formula & space group & theory & volume [Å³ per atom] \\
\hline
CsLuSSe & R3m & BLYP & 31.8 \\